Calculated properties

GaN, complex formed by iron on the gallium site and phosphorus on the nitrogen site, charge +1, spin 2, about C3v symmetry, nucleus: Ga with 4 N at 1.94 to 1.99 Å, 4.76 Å from the atom with the most spin
functional: hybrid DFT (HSE06)
remark: may be spin-contaminated; the isotropic part lacks core polarization
Fermi contact term for ⁶⁹Ga: 0.84 MHz
axial hyperfine coupling constant b of ⁶⁹Ga (with A∥ = a + 2b): 0.48 MHz

β-Ga2O3 [C2/m], Li on Ga's site next to Ti on Ga's site, charge 0, spin 1/2, on the Ga site with 4 O at a mean 1.84 Å and the Ga site with 6 O at a mean 2.00 Å, about C1 symmetry, nucleus: Ga with 4 O at 1.82 to 1.89 Å, 1.89 Å from the atom with the most spin
functional: PBEsol on HSE06 geometries
remark: the isotropic part lacks core polarization
Fermi contact term for ⁶⁹Ga: -70.9 MHz
axial hyperfine coupling constant b of ⁶⁹Ga (with A∥ = a + 2b): 1.42 MHz

GaAs, complex formed by oxygen on the arsenic site and silicon on the arsenic site, charge -1, spin 1/2, about C1 symmetry, nucleus: Ga with 4 As at 2.44 to 2.46 Å, 4.03 Å from the atom with the most spin
functional: r²SCAN on HSE06 geometries
remark: this charge is never the stable one; the isotropic part lacks core polarization; in a test radical the isotropic part was over 25% off the all-electron value
Fermi contact term for ⁶⁹Ga: 143 MHz
axial hyperfine coupling constant b of ⁶⁹Ga (with A∥ = a + 2b): 6.06 MHz